{"compound": "MoS2", "system": "neutral Mo vacancy in a sheet, 36-atom cell", "method": "HSE06@PBE", "remark": "doubtful", "calculated largest gap near EF [eV]": 0.893}
{"compound": "cesium rubidium palladium chloride (CsRbPdCl6)", "space_group": "F-43m", "system": "neutral Va_Cl, simulation box of 36 atoms", "method": "DFT-LDA", "remark": "doubtful", "total spin magnetic moment of the cell [Bohr magnetons]": 1}
{"compound": "β-Si3N4", "space_group": "P6_3/m", "system": "Sb_Si, site fraction 1/12", "experiment": "undoped Si3N4 (amorphous): band gap = 5.0 eV (approximate value)", "method": "DFT-LDA", "calculated largest gap near EF [eV]": 1.797, "calculated ε(lowest unoccupied) − ε(highest occupied) [eV]": 0.000}
{"compound": "intermetallic LiPd7", "space_group": "Fm-3m", "system": "Cu_Li, site fraction 1/4", "method": "SevenNet-l3i5 (machine-learned potential)", "substitution energy [eV]": 1.00}
{"compound": "(11-20) Pb2SSe surface", "space_group": "P3m1", "system": "5.0 Å thick layer", "method": "DFT (PBEsol)", "CBM depth below vacuum [eV]": 2.82}
{"compound": "(110) intermetallic RuCoAl2 surface", "space_group": "P4/mmm", "system": "8.2 Å thick layer", "method": "DFT (PBEsol)", "work function φ [eV]": 4.86}
{"compound": "(010) intermetallic Ag2Ni3Sn2 surface", "space_group": "Cm", "system": "8.0 Å thick layer", "method": "DFT-LDA", "N(E) within ~0.2 eV of EF [states/eV per atom]": 0.660}
{"compound": "barium nickel phosphide (BaNi2P2)", "space_group": "I4/mmm", "system": "(100) surface plane, 5.9 Å thick layer", "method": "DFT-LDA", "remark": "doubtful: it includes the strain energy of another functional's geometry", "surface energy σ [J m-2]": 1.12}